Formula & Symmetry & Theory & Heat of formation [eV/atom] \\
\hline
Ta2W3Sn & Cmmm & BEEF-vdW & 0.17 \\